First-principles data

crystal & case & method & remark & log10 of the uptake rate on Ru(0001) over that on SiO2 (250 °C) & log10 of the uptake rate on Ru(0001) over that on SiO2 (350 °C) \\
\hline
bare Ru(0001) versus amorphous SiO2 with 4.1 OH per nm² & initial uptake of (2,4-dimethylpentadienyl)(ethylcyclopentadienyl)ruthenium after the inhibitor 3-hexyne (100 Pa; a full layer wherever it stays), precursor at 10 Pa & transition-state theory on r²SCAN+rVV10 (no better than guessing on published processes) & this method missed its lab check on sticking probabilities; first steps on ideal surfaces, not a film's selectivity; one patch of a glass that a learned potential made; the slab has a lower form; this approach missed its lab check on selectivity; uptake on Ru(0001) is rough; uptake on SiO2 is rough & -11.1 & -10.3 \\